Q: What does DFT-HSE06 give for half-Heusler IrTiAs (space group F-43m) (at a pressure of 4 GPa)?
A: The computed lowest direct band-gap energy E_dir is 1.826 eV.